DFT results

Q: What does HSE give for the titanium silicide Ti2Si (Immm, #71) (using the Ti2Ga cell parameters)?
A: The DOS near E_F (about ±0.2 eV) is 0.584 states/eV per atom and the average band velocity magnitude at E_F is 4.157 10⁵ m/s.